1. Se1 Sn1, sheet: WC ionization potential (IP) 4.31 eV
2. S1 Se1 Zr1, sheet: LDA (remark: doubtful) ionization potential (IP) 5.98 eV
3. Hf1 S4 Zr1, sheet: LDA ionization potential (IP) 6.52 eV
4. Ge1 Sn1 Te2, sheet: PBE+SOC (remark: doubtful) ionization potential (IP) 3.82 eV
5. Ge1 Sb2 Te4, sheet, uniaxially strained in-plane by +1%, normal to a shortest lattice vector: r2SCAN (remark: doubtful) ionization potential (IP) 4.68 eV
6. Mo1 O6 W1, sheet: PBE (remark: doubtful) ionization potential (IP) 8.23 eV
7. Cd2PCl, sheet, +0.8% uniaxial strain in its plane, at right angles to a shortest lattice vector: PBE+D3 (remark: doubtful) ionization potential (IP) 4.48 eV
8. Sb4SeTe5, sheet, +2% biaxial strain in its plane: PBE0@PBE ionization potential (IP) 5.61 eV
9. S1 Se3 W2, sheet: r2SCAN (remark: doubtful) ionization potential (IP) 5.63 eV
10. Se2 Sn1, sheet: PBE ionization potential (IP) 6.12 eV
11. S1 Se1 Sn1 Zn1, sheet: PBE (remark: doubtful: it relaxed to a cell whose proportions differ from the given one's by over 8%) ionization potential (IP) 5.31 eV
12. Bi1 Sb3 Se6, sheet: LDA ionization potential (IP) 5.85 eV